Calculated properties

| Formula | Space group | System | Theory | Remark | Result |
|---|---|---|---|---|---|
| Mo3Si | Pm-3n | Ni migration by the vacancy mechanism, on Mo's site, paired with a vacancy of Mo | RPBE on r2SCAN geometries | the same calculation in r2SCAN missed its lab check; an upper bound | Ea for diffusion at constant cv 1.57 eV |
| low quartz (SiO2) | - | C_{O}–As_{Si} center, net spin moment: 1 μB for charge 0, 0 μB for charge -1 | r2SCAN | it has rearranged away from the named sites; such barriers missed their lab check, and real ones can be far lower | ΔEb for electron capture, q = 0 (classical, from potential energy curves along the configuration coordinate) 0.21 eV; Marcus-theory energy barrier to electron capture, initial charge 0 0.22 eV; Marcus activation energy for hole capture by the defect in charge state -1 2.11 eV |
| amorphous Ga-Zn oxide (Ga:Zn = 1:1) | - | O atom (bonded to 1 Ga and 2 Zn at 1.81 to 1.95 Å), defect-free, quenched sample 5 | r2SCAN with semicore states | such values missed their lab check; a learned potential made the glass | ¹⁷O quadrupole coupling constant (C_Q) 4.89 MHz |
| near-interface Ge dangling-bond defect backed by one Ge and two Si at SiO2 on relaxed Si0.5Ge0.5(001) | - | 0.9 Å into the Si0.5Ge0.5 from interface 1, total charge 0, reaction: Ge-H + H′2 → Ge-H′ + HH′ | HSE06 | one path at one site in one model; HSE06 and r2SCAN have different tops; this method missed its lab check | forward energy barrier 2.80 eV; ETS − EFS 2.80 eV |
| TS of the oxidative addition Pt(CH3)2(CO)(g) + HBr(g) → PtH(CH3)2Br(CO)(g) | - | reaction path with spin multiplicity 1 | ωB97X-D3(BJ) | - | r(Br–H) for the bond being broken 1.86 Å; Br-H Mayer bond order (breaking bond) 0.37; Pt-Br distance (forming bond) 2.55 Å; Mayer bond order of the forming Pt-Br bond 0.54; Pt-H distance (forming bond) 1.59 Å; Mayer bond order of the forming Pt-H bond 0.67 |
| gaseous Ru(MeCp)2 | - | name: bis(methylcyclopentadienyl)ruthenium | binary-encounter-Bethe (BEB) theory on G0W0 levels//ωB97X-D3(BJ) | not checked against measurements | total EI cross section (50 eV) 36.9 Å²; total EI cross section (70 eV) 38.4 Å²; total EI cross section (100 eV) 37.0 Å²; total EI cross section (200 eV) 29.1 Å²; total EI cross section (500 eV) 17.0 Å²; total EI cross section (1000 eV) 10.2 Å² |
| 1L-WS2 | - | one impact of a neutral 25 eV Ar atom, launched straight down at a 0 K slab, toward a spot 0.1 Å from the middle of the widest space between top atoms, on a line 1.73 Å from one top S and 1.87 Å from a second, depths counted down from the highest host atom, negative values lying above it | r2SCAN molecular dynamics | one trajectory, not a mean | Ek(projectile) at t = 1.2 fs 25.02 eV; Ek(projectile) at t = 7.1 fs 24.85 eV; Ek(projectile) at t = 13.1 fs 23.78 eV; Ek(projectile) at t = 19.3 fs 19.95 eV; Ek(projectile) at t = 26.5 fs 12.07 eV; Ek(projectile) at t = 39.7 fs 3.14 eV |
| niobium cluster containing 5 atoms, supported on copper(100) | - | most stable configuration found, no reaction with the surface | r2SCAN+rVV10 | this method missed its lab check | Eb/n relative to isolated adatoms (positive = attractive) 1.65 eV; single-atom removal energy, referenced to an isolated adatom on the surface 1.37 eV; energy per metal atom referenced to the bulk phase of the metal 1.39 eV; average binding energy per atom of the supported cluster, free-atom reference (positive = bound) 5.37 eV; E_3 + E_2 − EN (adsorbed clusters, N the total number of atoms) 1.80 eV |
| amorphous 1:1:2 indium-gallium-zinc oxide | - | O atom (bonded to 1 Ga and 2 Zn; 2.87 Å from the defect) at an O vacancy (charge +2; the missing O was bonded to 1 Ga and 3 Zn; nearest metals Zn at 1.7 Å, Zn at 2.4 Å, Ga at 2.4 Å, Zn at 3.0 Å and Ga at 3.3 Å) | LAK on r2SCAN geometries | such values missed their lab check; a learned potential made the glass; includes a lasting rearrangement of the glass | ¹⁷O quadrupole coupling constant (C_Q) 4.09 MHz |
| gaseous RhH(PF3) | - | name: hydrido(trifluorophosphine)rhodium | G0W0@ωB97X-D3(BJ)//ωB97X-D3(BJ) | not checked against measurements | ionization energy of occupied level 13, counted from the highest, degenerate levels grouped 37.9 eV; ionization energy of occupied level 14, counted from the highest, degenerate levels grouped 39.4 eV |
| clean Ti(0001) single-crystal surface | - | ordered monolayer of the amine C8H19N (R-NH2 → RNH2*, R = octyl), grafting density 5.39 molecules/nm², 2 per simulation cell | r2SCAN+rVV10 on rev-vdW-DF2 geometries | this kind of calculation missed its lab check; r2SCAN+rVV10's magnetism here may be an artefact; such changes were mostly too negative; without spin, though the layer may be magnetic; its size may be too small, as electrons may leak into the layer | work-function modification Δϕ due to the coating -3.22 eV |
| MIM capacitor with TiN(001) electrodes, amorphous HfO2 and amorphous SiO2 dielectrics and 1.7 added O per nm² | - | Ti atom (bonded to 5 N at 2.05 to 2.13 Å; 2.2 Å from the defect's centre; 4.2 Å into the electrode from the electrode's outer plane against the amorphous HfO2) at an N vacancy (4.2 Å into the electrode from the electrode's outer plane against the amorphous HfO2) in a stack | r2SCAN ΔSCF | atoms' shifts narrowly missed their lab check; one small model of the interface; the stack has a lower, rebuilt form | Ti 2p3/2 XPS peak position in binding energy (EF = 0, calibrated to one measured peak) 454.89 eV; Ti 2p XPS chemical shift from the mean line of the electrode interior in the defect-free stack -0.24 eV |
| amorphous 1:3:2 indium-gallium-zinc oxide | - | Zn atom (bonded to 4 O; 3.92 Å from the defect) at interstitial H (charge -1; as H on metal; nearest metals In at 1.9 Å, Ga at 1.9 Å, Zn at 2.0 Å, Ga at 3.1 Å and Ga at 3.3 Å) | HSE06 on r2SCAN geometries | such values missed their lab check; a learned potential made the glass; usually not the lowest form at this charge | ⁶⁷Zn quadrupole coupling C_Q (eQV_zz/h) 25.8 MHz |
| interstitial H in amorphous In-Ga-Zn-O with an In:Ga:Zn atomic ratio of 3:2:1 | - | N = 174 atoms, sample 6, EF − E_CBM = 0, with respect to ½H2 | HSE06 | a learned potential made the glass; not checked against measurements | lowest formation energy over sites at charge -1, considering only hydride configurations at -1 0.75 eV |
| monoclinic ZrO2 | P21/c | Hf on Zr's site next to Ti on Zr's site, charge -1, spin 1/2, about C1 symmetry | PBEsol on HSE06 geometries | - | total net spin on hafnium atoms 0.00 electrons; total net spin on oxygen atoms 0.11 electrons; total net spin on titanium atoms 0.79 electrons; total net spin on zirconium atoms 0.10 electrons |
| clean Ru(10-10) surface after uptake of 4.4 N atoms/nm² | - | reaction N(g) → N(surface), 0.92 nm² slab cell | r2SCAN+rVV10 | this method missed its lab check; r2SCAN+rVV10's magnetism here may be an artefact | mean ΔE_rxn from zero up to this coverage -5.62 eV |
| uncovered (110) face of tantalum | - | O atom (bonded to H and C, and to 2 Ta of the surface) of intact adsorbed EtOH, coverage 0.81 × 10¹⁴ cm⁻² | r2SCAN+rVV10 | at best metastable, as a reacted form is lower | oxygen–hydrogen bond length 0.98 Å; oxygen–carbon bond length 1.48 Å; closest O–Ta contact distance to the surface 2.36 Å; longest O–Ta bond length to the surface 2.39 Å; vertical distance above the highest heavy atom of the adsorbate-free surface 1.9 Å |
| HCl-mediated Sn–O bond scission in the SnO2 model cluster Sn(OH)2F-OSn(OH)3 in water | - | 3 additional explicit water molecules, 1 M preassociated etchant, incoming ligand binds to the metal first | ωB97M-V/SMD//B3LYP-D4 | this method missed its lab check; the metal has fewer neighbors than in many solids, so may react far more easily than its film; the metal may hold too few waters; ωB97M-V's barriers on metals are below measured ones; forms with a further bridge, which can be much lower, were left out | Gibbs free energy barrier at 25 °C (largest rise from the reactants or any preceding minimum) 49.8 kJ mol⁻¹; base-10 logarithm of the per-bond Eyring rate in s⁻¹ at 25 °C and a pre-associated etchant concentration of 1 mol L⁻¹ 4.1 |
| gaseous NiMe(cod) | - | name: (1,5-cyclooctadiene)(methyl)nickel | ωB97M-V//ωB97X-D3(BJ) | not checked against measurements; a ground state's spin is unsure | adiabatic ionization potential 6.43 eV |
| pristine Si(001)(2×1) | - | band of the wag of SiH2 bonded to Cl and Ge (one mode per cell) at the reacting site after the step SiH3Cl(g) → SiH2Cl* + H* (at the two atoms of one dimer (bare Si and bare Ge)), 2.4 nm² per periodic cell | PBEsol | the product may have lower forms | ν̃_harm 736 cm-1 |
| amorphous gallium zinc oxide with an atomic Ga:Zn ratio of 5:1 | - | O atom (neighbours Ga at 1.89 Å (which has 4 O), Ga at 1.93 Å (4 O), Ga at 1.94 Å (4 O); 2.22 Å from the defect) at an O vacancy (charge +2; the missing O was bonded to 3 Ga; nearest metals Ga at 2.2 Å, Ga at 2.3 Å, Ga at 2.4 Å, Ga at 2.9 Å and Ga at 3.3 Å) | LAK with a full core hole on r2SCAN geometries | such values missed their lab check; a learned potential made the glass | O K-edge XANES onset shift (same atom, with defect minus without) 0.28 eV; shift in the center of gravity of the O K-edge absorption relative to the same atom without the defect -0.47 eV |
| (111)-oriented bixbyite In2O3 with a bare surface | - | surface In atom (bonded to 5 O, and to N of the adsorbate; 0.9 Å below the adsorbate-free surface's top heavy atom; one of 2 alike) beside intact adsorbed Hf(NEtMe)4, coverage 0.56 × 10¹⁴ cm⁻² | HSE06 ΔSCF on r2SCAN+rVV10 geometries | its lab check passed, but had no case like this; its calibration, in a metal, may not carry over | In 3d5/2 BE (vs. E_vac of the adsorbate-free surface, one-point calibration to experiment) 449.49 eV |
| oxygen-vacancy–hydrogen complex near the interface of o-Hf0.5Zr0.5O2(100) grown on a-SiO2 | - | in orthorhombic Hf0.5Zr0.5O2, 5.9 Å from interface 1 | HISS | one site in one model; not checked against measurements | binding energy Eb referenced to an isolated H atom, positive for a bound state, with the defect charge unchanged at +1 3.77 eV; binding energy Eb referenced to an isolated H atom, positive for a bound state, with the defect charge unchanged at 0 2.88 eV; binding energy Eb referenced to an isolated H atom, positive for a bound state, with the defect charge unchanged at -1 3.09 eV; binding energy (positive if bound) relative to a free H atom (Fermi level at mid-gap of orthorhombic Hf0.5Zr0.5O2) 2.75 eV; binding energy (positive if bound) relative to a free H atom (Fermi level at the CBM of orthorhombic Hf0.5Zr0.5O2) 2.60 eV |
| a shorted capacitor of polar (Pca21) Hf0.5Zr0.5O2 (001) between O-ended RuO2(100) electrodes | - | 8 cation planes thick, ordered alloy, rutile RuO2 strained to fit the film, abrupt single-domain model, polarization counted from cubic fluorite, with 1/2 O added for each outermost cation at its top interface, polarized toward the top interface, planes counted from the interface that the polarization points away from | r2SCAN+rVV10 | not checked against measurements | out-of-plane polar off-centering of cations relative to anions in cation plane 8 0.34 Å |